Simulation summary

We ran PET-OMat-S (machine-learned potential) on SnSi2Ge3 (space group I-4m2) (+2% biaxial strain in the (001) plane) (remark: without LO-TO splitting) and found that its highest optical phonon frequency at Γ is 359 1/cm.